Calculated properties

Formula	Space group	Theory	Remark	Top optical phonon [cm⁻¹]
CaPdAg$_{4}$	F$\bar{4}$3m	DFT-PBEsol	without LO-TO splitting	269